Calculated properties

crystal  symmetry  case  theory  remark  result
Ga₂MgTe₄  I4̄, no. 82  -  r²SCAN  -  me* 0.43 m_e
Ga₅InN₆  P3m1, no. 156  -  LDA  -  calculated bandgap energy 0.83 eV
KLiO₂Zn  P3m1, no. 156  -  MACE-MPA-0 (machine-learned potential)  -  mean atomic volume 13.1 Å3/atom
TaPdS2  P-6m2  -  HSE06  without LO-TO splitting  highest phonon wavenumber at q = 0 (without LO–TO splitting) 488 cm^-1
Cs₂F₆Pb  P3̄m1, no. 164  at 6 GPa  r²SCAN  -  calculated bandgap energy 4.51 eV
Ge₅Sn₃  P4̄m2, no. 115  (110)-plane biaxial strain: +1.5%, cell clamped out of plane  vdW-DF-C09  -  average DOS within approximately ±0.2 eV of the Fermi level 0.067 states/eV per atom
Cd2Hg3Te5  R3m  -2% biaxial strain in the (0001) plane  Stillinger-Weber (force field)  -  mean atomic volume 33.0 Å3/atom
HgSe₂Te₃Zn₄  R3m, no. 160  uniaxial strain ∥ [112̄0]: +2.4%, transverse dimensions constant  GW (G₀W₀@r²SCAN)  -  calculated bandgap energy 0.60 eV
GaAl3As2PSb  Cm  -  HSE06  -  highest phonon frequency at q = 0 for the cell used in the calculation 393.6 cm^-1; E_mix (ref. GaAl₃P₃Sb and GaAl₃As₃Sb, both R3m) 2.852 meV/atom
Br₃ClS₄Zr₂  P1, no. 1  -  LDA  -  me* 2.27 m_e
Cu₂S₄SiSr  I4̄2m, no. 121  biaxially strained by +2.4% in the (001) plane  r²SCAN+D3(BJ)-ATM  without LO-TO splitting  highest phonon wavenumber at q = 0 (without LO–TO splitting) 518 cm^-1
epsilon-Fe2N-type CV₂  -  -  r²SCAN  -  lowest q = 0 optical phonon frequency ν_opt (minus sign if imaginary) 190.8 cm^-1
Ag₃As₂O₈Sc  C2/m, no. 12  -  PBEsol  -  lowest q = 0 optical phonon frequency ν_opt (minus sign if imaginary) -26.50 cm^-1
SrPb3Se4  Cmmm  -  PET-MAD-S 1.6 (machine-learned potential)  -  ΔEf -1.11 eV atom⁻¹
BiOS₂Y  Ima2, no. 46  -  PBEsol  -  static εr 59.2
AsAu₂Na₄P  Amm2, no. 38  -  HSE06  -  lowest q = 0 optical phonon frequency ν_opt (minus sign if imaginary) 48.14 cm^-1